Simulation summary

Task: estimate the r2SCAN result for rhombohedral PdAg2Cl6 (R-3, No. 148).
Answer: r2SCAN electronic dielectric constant 6.58